Simulation summary

r²SCAN gives the 119Sn Mössbauer spectrum of Sr8AgSn2 (C2/m) an isomer shift against CaSnO3 or SnO2 (Sn) of 1.88 mm/s.

r²SCAN gives the 119Sn Mössbauer spectrum of Ba8InSn2 (C2/m) an isomer shift against CaSnO3 or SnO2 (Sn) of 1.94 mm/s, a quadrupole splitting (Sn) of 0.35 mm/s, a field gradient Vzz (Sn) of -3.96 ×10²¹ V/m² and a field gradient's asymmetry (Sn) of 0.60.

r²SCAN+rVV10 predicts that the 119Sn Mössbauer spectrum of tetragonal La₈SnBi₅ (I4̄) has an isomer shift against CaSnO3 or SnO2 (Sn) of 1.89 mm/s, a quadrupole splitting (Sn) of -0.41 mm/s, a field gradient Vzz (Sn) of 4.93 ×10²¹ V/m² and a field gradient's asymmetry (Sn) of 0.00.

r²SCAN gives the 119Sn Mössbauer spectrum of monoclinic Sc₄CoSn (C2/c) an isomer shift against CaSnO3 or SnO2 (Sn) of 1.76 mm/s, a quadrupole splitting (Sn) of -1.11 mm/s, a field gradient Vzz (Sn) of 13.3 ×10²¹ V/m² and a field gradient's asymmetry (Sn) of 0.23.